Computed values

| compound | space group | method | result |
|---|---|---|---|
| CaPt2Si | Pnma | r²SCAN | unscreened Drude plasma frequency ħω_p 3.76 eV; minimum Drude plasma frequency over polarization directions 3.25 eV; lowest bulk plasmon energy 14.73 eV; fraction of incident sunlight absorbed by an opaque specimen 47 %; T_lum (film thickness 10 nm) 29 %; hyperbolic window width 0.00 eV |
| Mn5Co | C2/m | r²SCAN | largest sphere-integrated spin magnetic moment 3.69 μ_B |
| C12H12CoN4O4 | C2/c | r2SCAN+rVV10 | N 2p electron count per atom (filled states) 3.8; centre of gravity of the occupied N 2p states with respect to the top of the valence band -5.60 eV; H 1s electron count per atom (filled states) 0.6; centre of gravity of the occupied H 1s states with respect to the top of the valence band -7.16 eV |
| Bi2MgZrO6 | R3 | r²SCAN | enthalpy of formation -2.31 eV/atom |
| MnSnF4 | C2/c | r2SCAN+U shifted to the HSE06 gap | n(589 nm) at 32° from c 1.79; refractive index n along [010] at λ = 589 nm 1.80; RI at 589 nm (vibration direction 11° from a) 1.80 |
| La2Cr2C3 | C2/m | r²SCAN | relative change in magnetic moment per unit volumetric strain, (dM/M)/(dV/V) 4.84; bulk modulus B 122 GPa |
| IrPdAl2 | Fm-3m | r²SCAN | σ_abs/V for a small spherical nanoparticle in water at λ = 400–700 nm 30 μm²/μm³; σ_abs/V for a small spherical nanoparticle in water at λ = 700–1350 nm 4.2 μm²/μm³ |
| Sr2Pt4Si2As | I-4m2 | r²SCAN | CIELAB lightness L* 75; CIE 1976 a* coordinate 2; yellowness (b*) 12; C* 12 |
| Pd9AuSb2 | P4/mmm | r²SCAN | average atomic basin volume of palladium from Bader analysis 15.6 Å3; average atomic basin volume of gold from Bader analysis 17.8 Å3; average atomic basin volume of antimony from Bader analysis 16.8 Å3 |
| MnIrAsO6 | P-31c | r2SCAN+U | Fermi-level DOS including spin-orbit effects 0.19 per eV per atom |
| Na3Sr2EuBiSb2 | Amm2 | r2SCAN+rVV10 shifted to the HSE06 gap | calculated offset of the absorption onset above the band gap 0.02 eV; direct absorption onset at α = 10 μm⁻¹ 2.70 eV; direct-transition absorption coefficient α(589 nm) 5.3 per μm; ideal PCE at 0.5 μm absorber thickness (direct transitions only) 30.6 % |
| PuB4O8 | C2/c | r2SCAN shifted to the HSE06 gap | direct absorption onset at α = 1 μm⁻¹ 3.04 eV; calculated offset of the absorption onset above the band gap 0.06 eV; direct absorption onset at α = 10 μm⁻¹ 3.45 eV; direct-transition absorption coefficient α(589 nm) 0.00 per μm; ideal PCE at 0.5 μm absorber thickness (direct transitions only) 4.1 % |
| YIr6Ge4 | P-6m2 | r²SCAN | Fermi-level DOS including spin-orbit effects 0.32 per eV per atom |
| La2Ir3PtGe4 | P-4m2 | r²SCAN | enthalpy of formation -0.88 eV/atom |
| La2MgZn2 | Cmmm | r²SCAN | net magnetic moment μ 0.22 μ_B/atom |
| SrLa2P2N6 | P-1 | r2SCAN shifted to the HSE06 gap | direct absorption onset at α = 1 μm⁻¹ 3.45 eV; calculated offset of the absorption onset above the band gap 0.59 eV; direct absorption onset at α = 10 μm⁻¹ 4.30 eV; direct-transition absorption coefficient α(589 nm) 0.00 per μm; ideal PCE at 0.5 μm absorber thickness (direct transitions only) 1.6 % |
| FeW(PO4)2 | P2_1/m | r2SCAN+U | bulk modulus B_0 57 GPa |
| AgGa2S4 | P-42m | r²SCAN | R(450 nm) 13 %; R(550 nm) 10 %; R(633 nm) 11 %; R(650 nm) 11 % |
| LaNiCuAs2 | I-4m2 | r²SCAN | ε_2^inter(3 eV) 10; ε_2^inter(5 eV) 9.3 |
| Rb2GdF6 | P-62m | r²SCAN | hyperbolic window width 0.03 eV; average interband contribution to Im(ε) in the 800–2500 nm range 2.9 |
| CaTaWO6 | P42nm | r2SCAN+U | hole effective density of states (Nv) at 300 K 9.6e+20 cm^-3; VB1–VB2 splitting in the spin channel of the VBM 0.00 eV; energy separation between the spin-up and spin-down valence-band maxima 1.33 eV |
| VCoPt2 | P4/mmm | r²SCAN | average volume per atom 13.8 Å³/atom |
| Ba4CaSe5 | R-3m | r2SCAN+rVV10 shifted to the HSE06 gap | n(0) 2.21; electronic contribution to the dielectric constant 4.87; real part of the complex refractive index at 589 nm 2.34; long-wavelength refractive-index anisotropy 0.007; 589 nm birefringence 0.010; Abbe's number 11 |
| Cs3TmSc2Te6 | C2/m | r2SCAN+rVV10 shifted to the HSE06 gap | n(0) 2.57; electronic contribution to the dielectric constant 6.61; real part of the complex refractive index at 589 nm 2.99; long-wavelength refractive-index anisotropy 0.151; 589 nm birefringence 0.369; direct absorption onset at α = 1 μm⁻¹ 2.36 eV |
| Rh2Cd5 | Pbam | r²SCAN | elastic stiffness C44 32.3 GPa; elastic stiffness C55 43.8 GPa; elastic stiffness C66 25.6 GPa |
| AgRhS2 | R3m | r²SCAN | elastic stiffness C11 146 GPa; elastic stiffness C12 66.3 GPa; elastic stiffness C13 74.3 GPa; elastic stiffness C33 158 GPa; elastic stiffness C44 17.4 GPa; elastic stiffness C14 3.4 GPa |
| NiTiTe2 | Cmce | r2SCAN+rVV10 | average volume per atom 22.7 Å³/atom |
| CaMn3Al9 | C2/m | r²SCAN | calculated band gap E_g 0.00 eV |
| SrLa2Pt | R3m | r²SCAN | average La Bader charge 0.94 e; average Pt Bader charge -2.14 e |
| Sc3IrZn2 | Cmmm | r²SCAN | NN Sc–Ir separation 2.76 Å; NN Sc–Zn separation 2.85 Å |
| LaNi2Bi2 | P4/nmm | r²SCAN | electronic DOS at the Fermi energy 0.46 per eV per atom |
| Mg2Ir5ZnB2 | P4/mbm | r²SCAN | Ir 5d electron count per atom (filled states) 8.2; occupied Ir 5d band center relative to the Fermi level -2.98 eV; Zn 3d electron count per atom (filled states) 9.9; occupied Zn 3d band center relative to the Fermi level -7.14 eV; B 2p electron count per atom (filled states) 2.6; occupied B 2p band center relative to the Fermi level -5.19 eV |